First-principles data

vdW-DF-cx gives BaHfN2 (P4/nmm) (remark: doubtful) a conduction-band effective mass of 0.27 m₀. vdW-DF-C09 predicts that ZrMo2O8 (P-3m1) has a conduction-band effective mass of 0.78 m₀.